Calculated properties

Compound	System	Theory	Remark	d_avg of the bonds involved in the stretching mode [Å]	Cartesian interatomic force constant along the bond [eV/Å²]
hydroxylated (101) face of α-cristobalite SiO2 with 4.9 OH nm⁻² present as single silanols	band of the symmetric C-H stretch of CH3 bonded to N (4 modes per cell) at the reacting site after the step O-H* + SiMe2(NMe2)2 → O-SiMe(NMe2)2* + CH4, 1.6 nm² cell	r2SCAN+rVV10	the product may have lower forms	1.099	28.1